DFT-r2SCAN predicts that a Zn atom (bonded to 3 O; 3.62 Å from the defect) at an O vacancy (charge +2; the missing O was bonded to 4 Zn; nearest metals Zn at 1.6 Å, Zn at 1.9 Å, Zn at 2.2 Å, Zn at 2.5 Å and Zn at 3.1 Å) in amorphous gallium zinc oxide with an atomic Ga:Zn ratio of 1:5 (remark: such values missed their lab check; a learned potential made the glass; includes a lasting rearrangement of the glass) has a C_Q (e²qQ/h) of ⁶⁷Zn of 54.2 MHz and an electric-field-gradient (EFG) asymmetry η of 0.14.
DFT-r2SCAN gives a Zn atom (bonded to 4 O; 3.24 Å from the defect) at an O vacancy holding one H (charge -1; as H on metal; the missing O was bonded to 1 In and 3 Zn; nearest metals Zn at 1.7 Å, Zn at 1.9 Å, In at 2.1 Å, Zn at 2.6 Å and Zn at 2.9 Å) in amorphous indium zinc oxide with an atomic In:Zn ratio of 1:5 (remark: such values missed their lab check; a learned potential made the glass; it may ionize in a larger cell; metals trap two of the electrons, and in HSE06 such forms are almost never as stable as charge +1; the sign means little, as η is near 1) a C_Q (e²qQ/h) of ⁶⁷Zn of 19.2 MHz and an electric-field-gradient (EFG) asymmetry η of 0.99.
DFT-r2SCAN predicts that a Zn atom (with a share of the trapped electrons; neighbours O at 1.96, 1.99 and 2.07 Å; nearest metal Ga at 2.55 Å; 1.65 Å from the defect) at an O vacancy (charge 0; the missing O was bonded to 1 Ga and 3 Zn; nearest metals Ga at 1.4 Å, Zn at 1.6 Å, Zn at 2.2 Å, Zn at 2.3 Å and Zn at 3.2 Å) in amorphous gallium zinc oxide with an atomic Ga:Zn ratio of 1:2 (remark: such values missed their lab check; a learned potential made the glass) has a C_Q (e²qQ/h) of ⁶⁷Zn of 9.5 MHz and an electric-field-gradient (EFG) asymmetry η of 0.45.